crystal	symmetry	case	functional	electron effective mass m* [mₑ]
Mg2TiO4 (dimagnesium titanate)	P4_122	under biaxial strain of -1.5% in the (001) plane	AM05	4.31